orthorhombic La2O3 (space group Pnma) by HSE06 hybrid DFT => computed direct gap E_g,dir 4.102 eV [measured: La2O3 (C-form, Ia-3): optical gap 5.6 eV (film, onset of strong absorption, UV absorption edge)]
hexagonal GaRh3 (space group P6_3/mmc) by DFT (PBEsol) => second-order elastic constant C33 436.3 GPa, second-order elastic constant C44 33.67 GPa, isotropic Poisson ratio (VRH) 0.380, longitudinal sound velocity v_l (polycrystalline) 5.359 km/s, v_t (polycrystal) 2.355 km/s, Debye characteristic temperature from elastic data 331.7 K